[DD-r2SCAN] HfO2 (Pca21), N on O's site next to Ta on Hf's site, in its lowest form at each charge (remark: its two charges lie on unlike sites or axes; not checked against measurements): transition level above valence band (+1/0) = 2.12 eV, pressure coefficient of the transition level's height above the valence band (+1/0) = 2 meV/GPa, pressure coefficient of the transition level's depth below the conduction band (+1/0) = 9 meV/GPa
[HISS] hafnium zirconate (HfZrO₄) (Pc), W substitutional on Hf adjacent to the H interstitial, N↑ − N↓ equivalent to 1 μB at q = +2 and 2 μB at q = +1, higher-lying local minimum at q = +2 (remark: the pair isn't bound at some charges; this method missed its lab check): transition level above valence band (+2/+1) = 3.47 eV, transition level below conduction band (+2/+1) = 3.03 eV
[DD-r2SCAN] diamond cubic Si (Fd-3m), Se on Si's site next to interstitial Ni, net spin 0 μB at charge +2 and 1 μB at charge +1: transition level above valence band (+2/+1) = 0.39 eV, transition level below conduction band (+2/+1) = 0.76 eV
[r2SCAN meta-GGA] diamond (carbon), substitutional As impurity adjacent to a substitutional Be impurity, ground-state configuration in each charge state: transition level above valence band (0/-1) = 1.68 eV, pressure coefficient of the transition level's height above the valence band (0/-1) = 6 meV/GPa, pressure coefficient of the transition level's depth below the conduction band (0/-1) = -1 meV/GPa